Computed values

tetragonal B2CoLaRu (space group I-4m2) / GGA-PBEsol / ΔH_f -0.48 eV per atom
rhombohedral ordered Sc0.5Al0.5N (space group R-3m), at p = 4 GPa / HSE06+BSE / index of refraction at 589 nm (excitons included) 2.838
rhombohedral BaCuLiSi (space group R3m) / vdW-DF / ΔH_f -0.33 eV per atom
MoAsP (space group C2/m) / SOGGA / volume 15.4 Å3/atom
orthorhombic Al3Ti2Zn (space group Cmmm) / r²SCAN / mean density of states in a window of roughly ±0.2 eV centred on E_F 0.456 states/eV per atom / intraband plasma frequency ω_p (isotropic average) 4.164 eV / directionally averaged resistivity–mean free path product 14.40 10⁻¹⁶ Ω m²
tetragonal BaHLiS (space group P4/nmm) / r²SCAN / density 3.452 g cm⁻³ / mean distance to the closest neighbouring atom 2.511 Å / lattice parameter a 4.383 Å / lattice constant c 8.883 Å / avg. 1NN shell distance (S site) 2.365 Å
tetragonal BeHg3Te4 (space group P-4m2) / r²SCAN / density 7.289 g cm⁻³ / mean distance to the closest neighbouring atom 2.717 Å / lattice parameter a 4.439 Å / lattice constant c 12.96 Å / mean bond length between the Be site and its 4 nearest neighbours 2.545 Å
B33 NiTi (space group Cmcm) / WC / mean density of states in a window of roughly ±0.2 eV centred on E_F 0.678 states/eV per atom / avg. Fermi velocity v_F 2.174 10⁵ m/s
orthorhombic CsH4Pt2Rb3 (space group Amm2) / HISS / conduction-band effective mass 0.39 m0
tetragonal I3Li2Tl (space group P-4m2), at p = 3 GPa / GGA-PBEsol (remark: without LO-TO splitting) / ω_max(Γ) 418 cm-1
antiperovskite HgMn3N / r²SCAN (remark: not the ground state; without LO-TO splitting) / ω_max(Γ) 576 cm-1
orthorhombic Na2NbO6Ta (space group Imm2) / MACE-MPA-0 (machine-learned potential) / ΔH_f -2.68 eV per atom
monoclinic CdSe2Te2Zn3 (space group Pm) / HSE / lowest ω_opt(Γ) (< 0 if imaginary) 41.97 cm-1
monoclinic ordered Zr0.5Ti0.5Te2 (space group P2/m) / DFT-LDA (remark: without LO-TO splitting) / ω_max(Γ) 254 cm-1
Ca2ZnNAs (space group P21/m) / PET-OMat-S (machine-learned potential) / ΔH_f -0.89 eV per atom
hexagonal CsSe4TlY2 (space group P-6m2) / PET-OMAD-S (machine-learned potential) / polycrystalline shear modulus in the Voigt-Reuss-Hill approximation 21.83 GPa / polycrystalline Young's modulus (Hill) 55.39 GPa / stiffness matrix element C11 65.51 GPa / stiffness matrix element C12 24.67 GPa / stiffness matrix element C13 26.35 GPa / stiffness matrix element C33 73.75 GPa